When C on Si's site near the interface of SiO2 on the polar faces of 4H-SiC (1.7 Å into the amorphous SiO2 from interface 1, the Si face, (0001), of 4H-SiC against SiO2, at a site bonded to 4 O) is calculated with DFT-r2SCAN (remark: one site in one model; shallow levels aren't counted), the stable charge state q for all Fermi levels in the 4H-SiC gap is 0.00 e.